Computed values

| formula | symmetry | system | theory | calculated band gap [eV] |
|---|---|---|---|---|
| MgAs2O6 | P-31m | - | HSEsol | 5.27 |
| Sn2Ti | Fddd | - | hybrid DFT (HSE06) | 0.00 |
| germanium(II) oxide (GeO) | Pca21 | - | HSEsol | 2.64 |
| BiScSr2O6 | R-3 | - | DFT (r2SCAN) | 2.71 |
| Cr4ZnC2P | P-6m2 | - | HISS | 0.00 |
| SnCd3Se4(100) surface | I-42m | thickness t = 6.2 Å | DFT (r2SCAN) | 1.00 |
| MoV2O6(100) surface | P42/mnm | thickness t = 7.0 Å | DFT (PBEsol) | 0.00 |
| Au4BaAs2 | - | slab model of the (100) surface, ca. 12 Å thick, in the ordered crystal's own setting, outermost Au sites occupied by Hg | hybrid DFT (HSE06) | 0.00 |
| Ru2MoHf3 | - | slab model of the (110) surface, thickness ~11 Å, Ir replacing the outermost Ru atoms | DFT (PBEsol) | 0.00 |
| SnZnAgNaS4 | I-4 | - | DFT (PBEsol) | 0.85 |
| Ga3Ag3Ca(010) surface | P21/m | thickness t = 10.9 Å | hybrid DFT (HSE06) | 0.00 |
| Cu2Ag | - | slab model of the (11-20) surface, roughly 8 Å in thickness, a {211} face of the cubic parent, outermost silver substituted with rhodium | HISS | 0.00 |
| SnZrSe4 | Imm2 | - | vdW-DF-cx | 0.29 |
| SrCa3Zn2 | P4mm | - | optPBE-vdW | 0.00 |
| CaPd2In7 | I4/mmm | - | HSE12 | 0.00 |
| SnZrCa2S6(010) surface | P21/c | thickness t = 3.5 Å | DFT (r2SCAN) | 1.22 |